DFT results

We ran DFT-r2SCAN on CrPd$_{12}$Sn$_{3}$ (space group P4/mmm, #123) (remark: doubtful: it includes the strain energy of another functional's geometry) and found that its E$_{f}$ is -0.39 eV per atom. We ran DFT-r2SCAN on hemusite (Cu$_{6}$SnMoS$_{8}$) (+5.4% shear strain between [110] and [001]) and found that its harmonic mean of the directional hole effective masses is 0.625 m₀, its E$_{strained}$ − E$_{unstrained}$ is 5.904 meV per atom and its shear stress τ is 1.762 GPa. We ran DFT-PBEsol on Sr$_{2}$Au$_{2}$Bi (space group Immm, #71) and found that its E$_{f}$ is -0.74 eV per atom. We ran DFT-r2SCAN on Co$_{4}$Mg$_{3}$Ge (space group P4/mmm, #123) (at 10 GPa) and found that its calculated E$_{g}$ is 0.00 eV. When TiNiCu$_{4}$Al$_{2}$ (space group Pmmm, #47) (-2% biaxial strain in the (010) plane) is calculated with DFT-PBEsol, the calculated E$_{g}$ is 0.00 eV. We ran DFT-r2SCAN on GaH$_{3}$ (space group R-3c, #167) (at 10 GPa) and found that its average volume per atom is 7.2 Å3/atom. When LaNi$_{2}$AsN (space group Cmcm, #63) (+4.5% shear strain between [001] and [010]) is calculated with DFT-PBEsol, the spectral reflectance at 589 nm is 44.16 %, the real refractive index (589 nm) is 2.547, the Im(ñ) at 589 nm is 2.380, the real refractive index (193 nm) is 2.160 and the Im(ñ) at 193 nm is 1.562. When BaPb3O4 (space group P-62c) is calculated with DD-PBE0, the calculated minimum direct energy gap is 3.083 eV. We ran DFT-r2SCAN on Ca$_{4}$Bi$_{2}$O (space group I4/mmm, #139) (+4.5% biaxial strain in the (100) plane) and found that its electron band mass is 0.25 m₀. When Ag$_{3}$CuBr$_{8}$ (space group R-3m, #166) (at 2 GPa) is calculated with DFT-r2SCAN, the average volume per atom is 24.5 Å3/atom. We ran DFT-HSE06 on CsRbLa$_{2}$O$_{4}$ (space group P-6m2, #187) (-1% uniaxial strain along [1-100]) and found that its average lateral strain is 0.311 %. We ran mBJ on PbZrO$_{3}$ (space group Amm2, #38) (+1.5% shear strain between [100] and [010]) and found that its electron band mass is 0.41 m₀. When SnFI (space group Pnma) is calculated with rVV10, the ρ$_{calc}$ is 5.418 g/cc, the mean nearest-neighbour (NN) spacing is 2.637 Å, the length of lattice vector a is 7.548 Å, the b-axis length is 4.240 Å, the c-axis length is 10.14 Å and the average of the 3 shortest interatomic distances from the F site is 2.401 Å. When AlGa$_{3}$S$_{4}$Cl$_{4}$ (space group Cm, #8) is calculated with PET-OMAD-S+D3(BJ) (machine-learned potential), the Hill shear modulus is 13.12 GPa, the polycrystalline Young's modulus (Hill) is 33.44 GPa and the Poisson's ratio from the Hill-averaged bulk and shear moduli is 0.275. We ran RPA@PBEsol on MnFe2Si (space group Fm-3m) (remark: doubtful: it includes the strain energy of another functional's geometry) and found that its E$_{f}$ is -0.26 eV per atom. We ran MACE-MPA-0 (machine-learned potential) on ZrNi2Cd5 (space group I4/mmm) (remark: without LO-TO splitting) and found that its highest-frequency Γ mode without LO–TO splitting is 180 cm-1. We ran DFT-HSE06 on CdPb4SeTe4 (space group Imm2) (remark: doubtful) and found that its electron band mass is 0.19 m₀. When Y$_{2}$Pt$_{10}$In$_{3}$Ga (space group Amm2, #38) is calculated with PET-OMat-S (machine-learned potential), the Hill shear modulus is 49.84 GPa, the polycrystalline Young's modulus (Hill) is 135.2 GPa, the Poisson's ratio from the Hill-averaged bulk and shear moduli is 0.356, the speed of sound (longitudinal, polycrystalline) is 3.845 km s⁻¹, the polycrystalline shear wave velocity is 1.816 km s⁻¹ and the θ$_{D}$ from the mean sound velocity is 234.5 K. We ran DFT-r2SCAN on Mn$_{3}$CoPtNi$_{7}$ (space group Pmm2, #25) and found that its magnetic moment per atom is 1.48 Bohr magnetons per atom. When YCuSi (space group P4/nmm) is calculated with DFT-r2SCAN (remark: without LO-TO splitting), the highest-frequency Γ mode without LO–TO splitting is 312 cm-1. We ran DFT-r2SCAN on D019 WIr$_{3}$ (+2.25% shear strain between [11-20] and [1-100]) and found that its electronic density of states near the Fermi level (within about 0.2 eV) is 0.520 states/eV per atom, its E$_{strained}$ − E$_{unstrained}$ is 5.292 meV per atom and its shear stress τ is 5.154 GPa. When Ca4Mg4Si3Ge (space group I4mm) (+0.5% biaxial strain in the (001) plane) is calculated with DFT-r2SCAN, the E$_{strained}$ − E$_{unstrained}$ is 0.332 meV per atom and the mean biaxial stress (tension positive) is 0.502 GPa. When BaReF$_{6}$ (space group R-3m, #166) is calculated with TM (remark: doubtful), the electron band mass is 3.94 m₀. When Tl$_{2}$PdF$_{3}$I (space group Amm2, #38) is calculated with DFT-HSE06, the calculated E$_{g}$ is 2.04 eV.